Computed values

the reaction CH2CHCHC* → CHCHCHC* + H* on Al/Cu-terminated η2-CuAl(001) (axes b < c < a) by RPBE//rev-vdW-DF2 => forward activation barrier from the adsorbed reactant 1.11 eV
a free-standing (010) film of 6 cation layers cut from brookite (Pbca) TiO2, indexed on a 9.2 × 5.4 × 5.1 Å cell, with 5 H2O taken up on each face per 47 Å² cell by LDA on r2SCAN+rVV10 geometries (remark: not checked against measurements; these methods wrongly put other TiO2 phases below rutile) => formation energy from bulk rutile (P42/mnm) and free H$_2$O molecules at 0 K -301.8 meV per cation, energy of the parent bulk crystal relative to bulk rutile (P42/mnm) -31.7 meV per cation
tetragonal lead titanium oxide, gold on the titanium site, with the pure elements as reservoirs by r2SCAN with HSE06 band edges (remark: not checked against measurements) => formation energy for E$_F$ in the middle of the band gap 9.63 eV, q minimizing the formation energy E$_f$(q) at E$_F$ = E$_g$/2 above the VBM -3 e
fluorinated m-HfO$_2$($\bar{1}$11), F areal density 18.3 × 10¹⁴ cm⁻², reaction HfBr* + F* + SiBr4(g) → HfBr2* + SiFBr3(g) at a top Hf atom (originally bonded to 6 F; already out on the surface, 6.3 Å from its lattice site), in a rebuilt form of the surface, 1.31 nm² cell by RPBE//r2SCAN+rVV10 (remark: not checked against measurements; the surface has many rebuilt forms, and lower ones may exist; the surface is metastable, as it has a lower form) => energy of reaction for ligand uptake -0.06 eV
clean Pd(111), ordered monolayer of the amine C8H19N (R-NH2 → RNH2*, R = octyl), 4.36 molecules per nm², 2 per cell by rev-vdW-DF2 (remark: this kind of calculation missed its lab check; r2SCAN+rVV10's magnetism here may be an artefact; such tilts were far too large) => average tilt of the tails away from the perpendicular to the surface 41 °
tantalum mononitride (space group P$\bar{6}$2m), vacancy-mediated migration of platinum, on Ta's site, paired with a vacancy of Ta by r2SCAN meta-GGA (remark: not checked against measurements; activation energies built on it missed their lab check) => migration energy along [001] 3.56 eV, upper limit on the migration energy for diffusion in all three dimensions 5.51 eV, energy of the highest solute–vacancy exchange transition state above the lowest-energy solute–vacancy pair 3.56 eV
pristine (110) face of RuAl, ordered monolayer of the amine C4H11N (R-NH2 → RNH2*, R = butyl), 5.32 molecules per nm², 2 per cell by BEEF-vdW on rev-vdW-DF2 geometries (remark: not checked against measurements; r2SCAN+rVV10's magnetism here may be an artefact) => energy of reaction per attached molecule starting from the unfunctionalised substrate and the gas (negative if downhill) -0.79 eV, surface work function prior to functionalisation 4.91 eV
reaction of NH$_2$O⁻(aq) with the low-k SiOCH model cluster Si(OH)$_2$F-CH$_3$ that cleaves the Si–C bond, 3 further explicit waters, etchant at 1 mol/L, associative path by ωB97M-V/SMD//B3LYP-D4 (remark: this method missed its lab check; B3LYP-D4 and ωB97M-V disagree, so the saddle may be misplaced) => gas-phase ΔE$_{el}$ part of the activation Gibbs energy at 25 °C 185.5 kJ mol⁻¹, contribution of implicit solvation to the free energy of activation at 25 °C -38.2 kJ mol⁻¹, ΔZPE‡ at 25 °C -9.9 kJ mol⁻¹, thermal enthalpy contribution to the Gibbs free energy of activation at 25 °C -2.8 kJ mol⁻¹, -TΔS term in the Gibbs free energy barrier at 25 °C 9.5 kJ mol⁻¹
β-Si$_3$N$_4$(0001) with NH$_2$ and NH coverages of 6.0 and 6.0 nm⁻², band of the rock of NH2 bonded to Si (3 modes per cell) at the reacting site before the step N-H* + RuCp2 → N-Ru(C5H5)* + CpH, 1.5 nm² cell by DFT (PBEsol) (remark: not checked against measurements; rough, from few k-points) => I$_{IR}$ per cell (in-plane, x + y) 370 km/mol
amorphous multicomponent oxide with In, Ga and Zn cations in a mole ratio of 1:4:1, O atom (bonded to 1 In and 2 Ga; 2.84 Å from the defect) at interstitial H (charge -1; as a hydroxyl; nearest metals Ga at 2.3 Å, Ga at 2.5 Å, Ga at 2.5 Å, Ga at 2.9 Å and In at 3.3 Å) by r2SCAN meta-GGA (remark: such values missed their lab check; a learned potential made the glass; metals trap two of the electrons, and in HSE06 such forms are almost never as stable as charge +1; includes a lasting rearrangement of the glass) => ¹⁷O quadrupolar coupling constant C_Q 6.46 MHz, asymmetry η$_Q$ of the quadrupole coupling tensor 0.38
Si–O bond cleavage of Si(CH$_2$Cl)(CH$_3$)$_2$–OSiH$_3$ by HF in aqueous solution (cluster model of a silylated oxide or low-k dielectric film), 3 further explicit waters, etchant at 1 mol/L, associative path by PBE0-D3(BJ)/SMD//B3LYP-D4 (remark: this method missed its lab check) => overall free-energy barrier ΔG‡ (25 °C, largest climb from the reactants or any earlier minimum) 105.4 kJ mol⁻¹, log10 of the Eyring rate constant per bond (s⁻¹) at 25 °C and 1 M etchant -5.7
a Si dangling bond (backed by two Si and one O) near the interface of HfSiO4 on Si(001), 0.7 Å into the Si from interface 1, the upper (001) face of Si against HfSiO4, total charge 0, reaction: Si-H + H′2 → Si-H′ + HH′ by HSE06 hybrid DFT (remark: one path at one site in one model; the products have a lower arrangement; this method missed its lab check) => relative energy of the final state (zero = neutral passivated site alone + H$_2$ gas) 0.43 eV
Ti$_2$AlN (space group P6$_3$/mmc), gallium on the titanium site by r2SCAN meta-GGA => Bader charge on Ga -0.46 e, Ga magnetic moment 0 μ_B, relaxation volume 1.1 Å^3, nearest Ga–N separation 2.40 Å, nearest Ga–Al separation 2.62 Å, nearest Ga–Ti separation 2.97 Å
Si(100)-(2×1), with one F on each dimer atom, Si atom (in C6H16NSi; bonded to 2 H and N, and to F of the surface) of reacted SiH3(NiPr2) (split into C6H16FNSi (with F from the slab, with no bond to the surface) and H (on Si)), coverage 0.85 per nm² by PBEsol ΔSCF on r2SCAN+rVV10 geometries (remark: its lab check passed, but had no case like this; other products may be lower) => binding energy E$_b$ of the silicon 2p3/2 level with respect to the vacuum level of the surface without adsorbates (calibrated to one measured line) 106.95 eV, binding energy offset of the silicon 2p3/2 photoemission peak from the substrate's own peak 1.31 eV
Mg-doped polar orthorhombic (Pca2_1) ZrO$_2$ with Mg on 3.12% of cation sites, compensating vacancies on 1.56% and uncompensated vacancies on 1.56% of the O sites, stress-free, one quasi-random Zr31MgO62 cell, lowest unconstrained path found for polarization reversal in 32 formula units by r2SCAN+rVV10 (remark: not checked against measurements; may be too high; a path that begins at a vacancy wasn't tried) => ΔE$_{sw}$ (switching barrier) 34.8 meV per formula unit
hexagonal lanthanum(III) oxide, nickel on the lanthanum site, net spin 3 μB at charge 0 and 2 μB at charge -1 by HISS (remark: the carrier changes its orbital on the way; the host also self-traps holes; such barriers missed their lab check, and real ones can be far lower) => activation barrier for capture of a hole at charge -1, Marcus model 0.03 eV
Mo3Al (space group Pm-3n), Bi migration by the vacancy mechanism, on Mo's site, paired with a vacancy of Mo by PBEsol on r2SCAN geometries (remark: not checked against measurements) => E$_b$(solute–vacancy), with E$_b$ > 0 for attraction 2.31 eV
α-cristobalite SiO2(101) with 4.9 single silanols per nm², band of the Hf-Cl stretch of Cl bonded to Hf (mixed with the torsion of OH bonded to Si; one mode per cell) at the reacting site after the step O-HfCl3* + O → O-HfOCl2* + Cl (earlier: HfCl4 binds at O-H and loses Cl as HCl), 1.6 nm² cell by DFT (PBEsol) (remark: such values missed their lab check in r2SCAN+rVV10; the product may have lower forms; less sure, as it couples to atoms that were held) => harmonic frequency 337 1/cm
non-crystalline InGaZnO$_4$, reaction In-O + H2S → In-SH + H-O of one molecule with one In-O bond, at one 2.12 Å bond picked as typical, with the attacked In bonded to 5 O, and the leaving O to 4 In at angles of 90°, 99° and 117° to the bond by rev-vdW-DF2 on r2SCAN+rVV10 geometries (remark: the same calculation in r2SCAN+rVV10 missed its lab check on reaction energies; a learned potential made the glass; other bonds change too; the search is unsure in glasses with a metal; the attacked bond doesn't fully break) => product-state energy with the free molecule plus empty glass as the zero of energy (negative = more stable) 2.70 eV
reaction Rh(CH$_2$CHCH$_2$)(CO)$_2$* → Rh(CO)$_2$* + CH$_2$CHCH$_2$* on Al/Rh-terminated RhAl(110) precovered with 7.9 H per nm², 1.01 nm² cell by harmonic transition-state theory on r2SCAN+rVV10//rev-vdW-DF2 (remark: the same calculation in rev-vdW-DF2 missed its lab check on clean surfaces' barriers; the surface itself rearranges; the layer rearranges into a higher form than its reference, and a lower one may exist; may be too fast, as any rise to the separated fragments isn't counted) => decadic logarithm of the forward rate coefficient in s⁻¹ at 200 °C -8.1, decadic logarithm of the forward rate coefficient in s⁻¹ at 300 °C -4.3, decadic logarithm of the forward rate coefficient in s⁻¹ at 400 °C -1.7, decadic logarithm of the reactive sticking coefficient at 300 °C in the absence of blocking by the layer -1.0
2H-molybdenum(IV) sulfide, fluorine on the sulfur site paired with rhenium on the molybdenum site, 2H polytype, at the measured lattice, charge 0 by r2SCAN meta-GGA (remark: such values missed their lab check, which had only other elements) => mean initial-state S 2p binding energy shift of 2 atoms at 4.0 Å from the defect centre, relative to the pristine crystal 0.03 eV, mean initial-state Mo 3d binding energy shift of 2 atoms at 4.2 Å from the defect centre, relative to the pristine crystal -0.05 eV, mean initial-state S 2p binding energy shift of 2 atoms at 4.4 Å from the defect centre, relative to the pristine crystal 0.10 eV
a shorted capacitor of wurtzite AlN (0001) between Pt(111) electrodes, 8 cation planes thick, fcc Pt strained to fit the film, abrupt single-domain model, with 1/3 N added for each outermost cation at its top interface by TASK on r2SCAN+rVV10 geometries (remark: not checked against measurements; an electrode reconstructed; such voltages were far off in lab checks, mostly with the wrong sign) => (φ$_n$^top − φ$_n$^bottom)/e at zero displacement field -0.76 V
c-boron nitride, carbon on the boron site paired with carbon on the nitrogen site, charge +1, spin 1/2, about Cs symmetry, nucleus: N with 1 C at 1.52 Å and 3 B at 1.58 to 1.60 Å, 2.43 Å from the atom with the most spin by DD-PBE0 on HSE06 geometries => isotropic part of the nitrogen-14 hyperfine tensor 2.40 MHz, dipolar hyperfine coupling T of ¹⁴N (A∥ = A$_{iso}$ + 2T) 1.95 MHz, e²Qq/h (¹⁴N) 2.87 MHz, ∫(ρ↑ − ρ↓) dV over the atom's Voronoi cell 0.029 electrons
CH$_3$NCH$_2$ adsorbed on the Si-terminated Mo$_3$Si(110) surface precovered with 11.8 Si atoms/nm², 1.35 nm² cell by rev-vdW-DF2 => smallest bond length between C of the adsorbate and Si of the surface 1.93 Å, smallest bond length between N of the adsorbate and Si of the surface 1.73 Å, d$_{max}$(C-H) within the adsorbate 1.11 Å, adsorbate C–N bond length 1.46 Å
amorphous Ga-Zn oxide (Ga:Zn = 1:1), Ga atom (bonded to 4 O; 3.68 Å from the defect) at an O vacancy holding one H (charge -1; as H on metal; the missing O was bonded to 2 Ga and 1 Zn; nearest metals Ga at 1.2 Å, Ga at 1.7 Å, Zn at 2.7 Å, Ga at 3.5 Å and Zn at 3.6 Å) by LAK on r2SCAN geometries (remark: such values missed their lab check; a learned potential made the glass; metals trap two of the electrons) => ⁷¹Ga NMR quadrupolar coupling parameter C_Q 10.9 MHz
amorphous indium gallium oxide with an atomic In:Ga ratio of 1:5, O atom (bonded to 2 In and 1 Ga; to 1 In and 2 Ga without the defect; 2.95 Å from the defect) at an O vacancy (charge 0; the missing O was bonded to 1 In and 2 Ga; nearest metals Ga at 1.4 Å, In at 2.0 Å, Ga at 2.7 Å, Ga at 2.9 Å and Ga at 3.3 Å) by LAK on r2SCAN geometries (remark: such values missed their lab check; a learned potential made the glass) => ¹⁷O quadrupolar coupling constant C_Q 3.50 MHz
Ca diffusion in bulk Rh by RPBE (remark: the same calculation in r2SCAN missed its lab check) => substitutional calcium energy relative to the most stable calcium state there 0.00 eV, relative energy of the substitutional Ca–vacancy pair on Rh sites, referenced to the most stable Ca state there 1.24 eV
aqueous cleavage of the Si-O bond of Si(OH)3-OB(OH)3⁻ (a cluster model of borosilicate glass) by two HF, 3 further explicit waters, etchant at 1 mol/L, its parts already together, associative path by ωB97M-V/SMD//B3LYP-D4 (remark: this method missed its lab check; the change with temperature is unreliable) => overall free-energy barrier ΔG‡ (80 °C, largest climb from the reactants or any earlier minimum) 56.8 kJ mol⁻¹, per-bond log10 TST rate (rate in s⁻¹) for 1 M preassociated etchant at T = 80 °C 4.5
amorphous Ga-Zn oxide (Ga:Zn = 2:1), O atom (bonded to 3 Ga; 2.44 Å from the defect) at an O vacancy (charge 0; the missing O was bonded to 2 Ga and 1 Zn; nearest metals Ga at 1.4 Å, Zn at 1.7 Å, Ga at 1.8 Å, Zn at 3.3 Å and Ga at 3.5 Å) by r2SCAN meta-GGA (remark: such values missed their lab check; a learned potential made the glass) => ¹⁷O quadrupolar coupling constant C_Q -5.37 MHz, asymmetry η$_Q$ of the quadrupole coupling tensor 0.89
PtS$_2$-supported PtSSe layer (S-Pt-Se upward) in AbC AcB registry, sites lettered from the bottom, anions in capitals, strained to a common lattice by rev-vdW-DF2 with spin-orbit coupling (remark: not checked against measurements) => E$_{VBM}$ − E$_{vac}$ (top-side vacuum, k at 0.25 of Γ→K) -5.136 eV, layer-resolved VBM weight (layer 1, numbered bottom to top) 45 %, layer-resolved VBM weight (layer 2, numbered bottom to top) 55 %, E$_{CBM}$ at wave vector 0.77 × ΓK w.r.t. the vacuum above the top surface -4.386 eV, fraction of the CBM state localized on layer 1 from the bottom 12 %, fraction of the CBM state localized on layer 2 from the bottom 88 %
Ge(111), with one H on each top Ge atom, etch step (*Ge)SiHF2 → *GeH + SiF2(g) (SiF2 leaving), 1.25 nm² cell by transition-state theory on rev-vdW-DF2//r2SCAN+rVV10 (remark: r2SCAN+rVV10 missed its lab check on barriers) => base-10 logarithm of the rate constant k (s⁻¹) for crossing the activation barrier at 25 °C -23.2, base-10 logarithm of the rate constant k (s⁻¹) for crossing the activation barrier at 250 °C -7.6, base-10 logarithm of the rate constant k (s⁻¹) for crossing the activation barrier at 600 °C 0.7
ZrO$_2$($\bar{1}$11) (monoclinic, hydroxylated, bridging OH at 4.5 nm⁻²), O atom (bonded to S) of intact adsorbed MeSO3H, coverage 0.75 per nm² by r2SCAN+rVV10 (remark: at best metastable, as a reacted form is lower; a bond of the surface opens) => oxygen–sulfur bond length 1.43 Å, height above the topmost non-hydrogen atom of the adsorbate-free surface 3.1 Å